Simulation summary

When HfZrV10 [C2/m] (-0.8% biaxial strain in the (001) plane) is calculated with r2SCAN meta-GGA, the computed band gap is 0.00 eV.
When RbAuSe2O8 [P-1] is calculated with SevenNet-0 (machine-learned potential), the bulk modulus B0 is 10 GPa.
We ran r2SCAN meta-GGA on BaHgIn3 [I-4m2] and found that its computed band gap is 0.00 eV.
When Mg2CdSc6In3 [C2/m] is calculated with r2SCAN meta-GGA (remark: without LO-TO splitting), the maximum zone-center phonon frequency (no LO-TO splitting) is 286 cm-1.
We ran HSE06 hybrid DFT on Sc2ZnO4 [R3m] (at 8 GPa) and found that its computed minimum vertical band gap is 4.914 eV.
We ran GGA-PBEsol on HfCuSn [F-43m] and found that its bulk modulus B0 is 122 GPa.
We ran vdW-DF-cx on FeSi-type PdAl and found that its mean atomic volume is 14.4 Å3/atom.
We ran GGA-PBEsol on Mn2InGe [I4mm] and found that its bulk modulus B0 is 146 GPa.